Computed values

Crystal & Space group & Functional & Hf–Pd nearest-neighbor distance [Å] & Sc–Pd nearest-neighbor distance [Å] \\
\hline
orthorhombic Hf1 Pd6 Sc5 & Immm, No. 71 & r²SCAN & 2.79 & 2.83 \\